Calculated properties

DFT-r2SCAN run on CoPd, (0001) film, about 8 Å thick ({111} on the underlying cubic axes), with Ru for the outermost Pd finished: net magnetic moment = 1.43 μB per atom
BEEF-vdW run on Ru3Co2Ni2(010) surface (Cm, no. 8), 5.1 Å thick finished: net magnetic moment = 0.57 μB per atom